[LAK on r2SCAN geometries] amorphous InGaZnO_x (In/Ga/Zn molar ratio 10/1/1), O atom (bonded to 2 In, 1 Ga and 1 Zn at 1.83 to 2.22 Å), defect-free, melt-quenched sample 2 (remark: such values missed their lab check; a learned potential made the glass; the sign means little, as η is near 1): ¹⁷O C_Q = -1.85 MHz
[r2SCAN with semicore states] amorphous InGaZnO_x (In/Ga/Zn molar ratio 1/1/2), O atom (bonded to 1 In and 2 Zn at 1.94 to 2.17 Å), defect-free, melt-quenched sample 1 (remark: such values missed their lab check; a learned potential made the glass): ¹⁷O C_Q = 4.34 MHz
[LAK on r2SCAN geometries] underdense amorphous InGaZnO₄ of density 4.75 g/cm³, O atom (bonded to 2 Ga and 1 Zn at 1.85 to 1.91 Å), defect-free, melt-quenched sample 2 (remark: such values missed their lab check; a learned potential made the glass): ¹⁷O C_Q = 5.13 MHz
[LAK on r2SCAN geometries] amorphous InGaZnO_x (In/Ga/Zn molar ratio 3/1/1), O atom (bonded to 2 Ga; 3.86 Å from the defect) at an O vacancy holding two H (charge +2; as one H on metal and a hydroxyl; the missing O was bonded to 3 In and 1 Ga; nearest metals Ga at 1.7 Å, In at 2.3 Å, In at 2.6 Å, In at 2.9 Å and In at 3.3 Å) (remark: such values missed their lab check; a learned potential made the glass): ¹⁷O C_Q = 4.58 MHz
[LAK on r2SCAN geometries] amorphous InGaZnO_x (In/Ga/Zn molar ratio 1/3/2), O atom (bonded to 2 Ga and 1 Zn at 1.82 to 2.00 Å) (the lower in coupling of 2 such), defect-free, melt-quenched sample 1 (remark: such values missed their lab check; a learned potential made the glass): ¹⁷O C_Q = 4.07 MHz
[r2SCAN] amorphous In-Ga oxide (In:Ga = 1:1), O atom (bonded to 2 In and 1 Ga; 2.23 Å from the defect) at interstitial H (charge +1; as a hydroxyl; nearest metals Ga at 2.5 Å, Ga at 2.6 Å, In at 2.7 Å, In at 3.0 Å and In at 3.0 Å) (remark: such values missed their lab check; a learned potential made the glass): ¹⁷O C_Q = 5.43 MHz, electric field gradient asymmetry parameter = 0.45
[HSE06 on r2SCAN geometries] amorphous In-Ga oxide (In:Ga = 3:1), O atom (bonded to 4 In; 2.91 Å from the defect) at an O vacancy holding one H (charge +1; as H on metal; the missing O was bonded to 2 In and 2 Ga; nearest metals Ga at 2.0 Å, In at 2.1 Å, Ga at 2.3 Å, In at 2.7 Å and Ga at 3.3 Å) (remark: such values missed their lab check; a learned potential made the glass; the sign means little, as η is near 1): ¹⁷O C_Q = 1.22 MHz
[HSE06 on r2SCAN geometries] amorphous oxide of Ga and Zn in the atomic ratio 1:2, O atom (bonded to 2 Ga and 1 Zn; 2.75 Å from the defect) (the lower in coupling of 2 such) at an O vacancy (charge +2; the missing O was bonded to 1 Ga and 2 Zn; nearest metals Zn at 2.1 Å, Ga at 2.5 Å, Zn at 2.5 Å, Ga at 2.6 Å and Ga at 3.7 Å) (remark: such values missed their lab check; a learned potential made the glass): ¹⁷O C_Q = 4.51 MHz
[r2SCAN] amorphous InGaZnO_x (In/Ga/Zn molar ratio 2/1/3), O atom (bonded to 2 Ga and 1 Zn; 2.95 Å from the defect) at interstitial H (charge -1; as H on metal; nearest metals Ga at 1.6 Å, Ga at 2.0 Å, Zn at 2.6 Å, Zn at 3.1 Å and In at 3.3 Å) (remark: such values missed their lab check; a learned potential made the glass; usually not the lowest form at this charge): ¹⁷O C_Q = 4.28 MHz, electric field gradient asymmetry parameter = 0.64
[LAK on r2SCAN geometries] amorphous oxide of In and Zn in the atomic ratio 1:5, O atom (bonded to 1 In and 3 Zn; 2.52 Å from the defect) at an O vacancy (charge 0; the missing O was bonded to 1 In and 3 Zn; nearest metals Zn at 1.7 Å, Zn at 1.8 Å, Zn at 2.1 Å, In at 2.2 Å and Zn at 2.9 Å) (remark: such values missed their lab check; a learned potential made the glass; it may ionize in a larger cell): ¹⁷O C_Q = 2.34 MHz
[HSE06 on r2SCAN geometries] amorphous In-Ga-Zn oxide (In:Ga:Zn = 1:2:1), O atom (bonded to 2 Ga and 1 Zn at 1.84 to 1.98 Å), defect-free, quenched sample 3 (remark: such values missed their lab check; a learned potential made the glass): ¹⁷O C_Q = 5.21 MHz
[r2SCAN] amorphous InGaZnO_x (In/Ga/Zn molar ratio 4/2/3), O atom (bonded to 1 In and 2 Zn; to 2 In and 2 Zn without the defect; 2.02 Å from the defect) at interstitial H (charge -1; as a hydroxyl; nearest metals Zn at 2.4 Å, Ga at 2.5 Å, Zn at 3.0 Å, In at 3.2 Å and Ga at 3.3 Å) (remark: such values missed their lab check; a learned potential made the glass; it may ionize in a larger cell; metals trap two of the electrons, and in HSE06 such forms are almost never as stable as charge +1; includes a lasting rearrangement of the glass; the sign means little, as η is near 1): ¹⁷O C_Q = 3.01 MHz, electric field gradient asymmetry parameter = 0.90
[r2SCAN] amorphous InGaZnO_x (In/Ga/Zn molar ratio 5/1/3), O atom (bonded to 1 In and 2 Ga at 1.86 to 2.09 Å), defect-free, melt-quenched sample 4 (remark: such values missed their lab check; a learned potential made the glass): ¹⁷O C_Q = 6.49 MHz, electric field gradient asymmetry parameter = 0.35
[r2SCAN with semicore states] amorphous InGaZnO_x (In/Ga/Zn molar ratio 2/1/1), O atom (bonded to 3 In at 2.00 to 2.07 Å), defect-free, melt-quenched sample 1 (remark: such values missed their lab check; a learned potential made the glass): ¹⁷O C_Q = 5.08 MHz
[LAK on r2SCAN geometries] amorphous oxide of In and Zn in the atomic ratio 1:1, O atom (bonded to 4 Zn; 3.82 Å from the defect) at interstitial H (charge +1; as a hydroxyl; nearest metals Zn at 2.2 Å, Zn at 2.3 Å, In at 2.4 Å, Zn at 2.8 Å and In at 2.9 Å) (remark: such values missed their lab check; a learned potential made the glass): ¹⁷O C_Q = 2.62 MHz
[LAK on r2SCAN geometries] amorphous oxide of Ga and Zn in the atomic ratio 1:5, O atom (neighbours Ga at 1.91 Å (which has 4 O), Zn at 1.92 Å (4 O), Zn at 1.97 Å (3 O), Zn at 2.06 Å (3 O); 2.77 Å from the defect) at an O vacancy (charge 0; the missing O was bonded to 4 Zn; nearest metals Zn at 1.6 Å, Zn at 1.7 Å, Zn at 1.7 Å, Zn at 1.9 Å and Zn at 3.7 Å) (remark: such values missed their lab check; a learned potential made the glass): ¹⁷O C_Q = -3.42 MHz, electric field gradient asymmetry parameter = 0.50